Calculated properties

ordered In0.5Ga0.5Se [R3m, rhombohedral] was studied in PBEsol+D3(BJ), where its calculated widest band gap in the vicinity of the Fermi level equals 0.228 eV and its calculated HOMO-LUMO energy gap ΔEHL equals 0.228 eV.
A nanosheet of HfZrSe3Te [P21/m, monoclinic] (2 monolayers) was studied in PBE+D3(BJ), where its energy of cleavage equals 0.46 J/m2.
The (11-20) surface plane of WC-type VN (8.1 Å thick) was studied in DFT (PBEsol), where its γ_surf equals 3.69 J/m2.
SnS2 [Fd-3m, cubic] was studied in PBE+D3(BJ), where its Hill shear modulus equals 27.93 GPa, its VRH-averaged elastic modulus E equals 68.44 GPa, its elastic modulus C11 equals 66.89 GPa, its elastic modulus C12 equals 28.80 GPa, its elastic modulus C44 equals 36.10 GPa and its νH equals 0.225.
Within DFT (PBE), the (11-20) surface plane of hexagonal WN [P-6m2, hexagonal] (8.6 Å thick) is found to have a DOS within ~0.2 eV of EF of 0.545 states/eV per atom.
Y2ScAlN4 [P2/m, monoclinic] was studied in r2SCAN0, where its calculated band-gap energy equals 2.31 eV.
Within DFT (PBEsol), the (11-20) surface plane of Y2ScAlO6 [R-3, rhombohedral] (8.2 Å thick) is found to have an ionisation energy of 6.09 eV.
Within DFT (PBEsol), Tl2Te5 [I4/m, tetragonal] is found to have a volume per atom of 33.4 Å³ per atom.